According to r²SCAN+rVV10, TiSiOF6 (space group R3c, No. 161) has a net moment of 0.0 μB/atom.
According to r²SCAN+U+rVV10, NiFe5In6O18 (space group P-62m, No. 189) (remark: the magnetic order is undecided) has a net moment of 0.2 μB/atom.
At the r²SCAN level, Mn3FeGe3 (space group P-1, No. 2) (remark: the magnetic order is undecided) shows a net moment of 0.0 μB/atom.
According to r²SCAN, MnInAl2 (space group P4/nmm, No. 129) (remark: the magnetic order is undecided) has a net moment of 0.1 μB/atom.
At the r²SCAN level, LiMnGe (space group P63/mmc) shows a net moment of 1.3 μB/atom.
According to r²SCAN, Ga4Sb2O9 (space group Pbam) has a net moment of 0.0 μB/atom.
At the r²SCAN+rVV10 level, InGa3Sb4 (space group P-421m, No. 113) shows a net moment of 0.0 μB/atom.
At the r²SCAN level, Sc4N (space group P4/mmm, No. 123) shows a net moment of 0.5 μB/atom.